First-principles data

r2SCAN+SOC predicts that BaZnAlSi₂ in I4̄m2, tetragonal has a DOS within ~0.2 eV of EF of 0.368 states/eV per atom.
HSE06 predicts that CaCuO₂ in P4/mmm, tetragonal ((110) plane strained biaxially by +0.8%) has a DOS within ~0.2 eV of EF of 0.139 states/eV per atom.
r²SCAN gives RuNi₂Zn₃ in P4/mmm, tetragonal a DOS within ~0.2 eV of EF of 0.780 states/eV per atom.
HSE06 gives MgVPb in P4/nmm, tetragonal (4 GPa) a DOS within ~0.2 eV of EF of 0.460 states/eV per atom.